Compound; Case; Functional; Remark; Result
Zn+Sn co-substituted rocksalt GaN (cation-site fractions: 8.33% Zn, 8.33% Sn); cell and ions relaxed to zero stress, single Ga40Zn4Sn4N48 SQS cell; r2SCAN+rVV10; the same calculation in HSE06 missed its lab check; computed band gap (counting any defect levels) 1.1 eV
polar orthorhombic (Pca21) HfO2 with Er on 6.25% of the cation sites and compensating vacancies on 1.56% of the O sites; (001) film at -2% biaxial strain, one quasi-random Hf30Er2O63 cell, uniform polarization reversal with oxygen crossing the cation planes, through Pbcm; HSE06 on r2SCAN+rVV10 geometries; 4f levels left out; computed band gap (at the transition state) 4.6 eV
orthorhombic antipolar HfO2 (space group No. 61, Pbca) containing aluminum on 12.5% of its cation sites and charge-balancing oxygen vacancies on 3.12% of its O sites; lattice-matched to the polar phase's (001) plane under +2% biaxial strain, own minimum-energy orientation, cation disorder from a single Hf28Al4O62 SQS; HSE06 on r2SCAN+rVV10 geometries; not checked against measurements; computed band gap (counting any defect levels) 5.4 eV
cubic zinc-blende ZnO with 4.17% of the cations substituted by Li and 4.17% by Al; cell and ions relaxed to zero stress, single Zn44Li2Al2O48 SQS cell; GGA-PBEsol; the same calculation in HSE06 missed its lab check; computed band gap (counting any defect levels) 0.7 eV
α-In2Se3-type GaInSeTe2 monolayer, atomic planes Te/Ga/Se/In/Te from bottom to top; polar initial geometry, 4-coordinated metal lower and 6-coordinated metal upper, then relaxed; HSE06 on r2SCAN+rVV10 geometries; not checked against measurements; computed band gap 1.0 eV
polar orthorhombic (Pca21) Hf0.5Zr0.5O2 with Ge on 6.25% of the cation sites and Ce on 6.25% of the cation sites; stress-free, one quasi-random Hf14Zr14Ge2Ce2O64 cell; HSE06; not checked against measurements; computed band gap (counting any defect levels) 4.1 eV
anatase TiO2 supercell of 16 formula units with 1 La substituting for Ti and 1 Cl for O; stress-free P1 structure, lowest-energy arrangement identified; DD-PBE0 on r2SCAN+rVV10 geometries; not checked against measurements; computed band gap 3.8 eV
planar-constrained hexagonal h-GaN with 16.7% of the cations replaced by Be and 16.7% by Si; cell and ions relaxed to zero stress, single Ga32Be8Si8N48 SQS cell; LDA; the same calculation in HSE06 missed its lab check; computed band gap (counting any defect levels) 1.9 eV
HfSe2/In2Te3 heterobilayer with polar α-In2Se3-type In2Te3; 2×2/√3×√3 stacking, 30° rotation, mismatch taken up by the polar layer, its sixfold-coordinated side facing HfSe2 and its dipole pointing away; rev-vdW-DF2; not checked against measurements; computed band gap 0.5 eV
wurtzite BeO doped with 41.7% Zn on the cation sites; cell and ions relaxed to zero stress, single Be28Zn20O48 SQS cell; HSE06 on r2SCAN+rVV10 geometries; this method missed its lab check; computed band gap (counting any defect levels) 4.9 eV
(Al, P) co-doped monoclinic HfO2 (P21/c) with 9.38% Al and 9.38% P on the cation sites; cell and ions relaxed to zero stress, single Hf26Al3P3O64 SQS cell; HSE06; not checked against measurements; computed band gap (counting any defect levels) 5.6 eV
a bilayer of PtSSe (S-Pt-Se from the bottom) on SnS2 in AbC BaC stacking; sites lettered from the bottom, anions in capitals, strained to a common lattice; optB86b-vdW; not checked against measurements; computed band gap 0.6 eV